{"formula": "Cd4Mg3Se2Te5", "sg": "R3m", "xc": "HSE06", "formation energy [eV/atom]": -0.85}
{"formula": "PdO2", "sg": "P-3m1", "xc": "r2SCAN+D3(BJ)", "volume [Å³/atom]": 11.3}
{"formula": "TaWS3Te", "sg": "P3m1", "xc": "r2SCAN+D3(BJ)", "remark": "without LO-TO splitting", "highest zone-center phonon [cm-1]": 399}
{"formula": "antiperovskite Li₃OBr", "xc": "PBEsol", "remark": "without LO-TO splitting", "highest zone-center phonon [cm-1]": 484}
{"formula": "CaZn₂Al₂", "sg": "P4/mmm", "xc": "LDA", "volume [Å³/atom]": 17.9}
{"formula": "Mg2GeSiN4", "sg": "I-4", "xc": "HSE06", "computed smallest direct gap [eV]": 4.877}
{"formula": "IrRhZnAl", "sg": "F4̄3m", "case": "-0.8% biaxial strain in the (110) plane", "xc": "HSEsol+SOC", "density of states within about 0.2 eV of the Fermi level [states/eV per atom]": 0.187, "mean Fermi velocity [10⁵ m/s]": 11.64, "energy relative to the unstrained cell [meV/atom]": 2.465, "mean in-plane stress, positive in tension [GPa]": -3.865}
{"formula": "Al₃GaO₄", "sg": "P1", "xc": "r2SCAN", "lowest optical phonon at the zone centre (negative if imaginary) [cm⁻¹]": 145.4, "mean electronic relative permittivity": 3.888, "long-wavelength refractive index (mean over directions)": 1.972}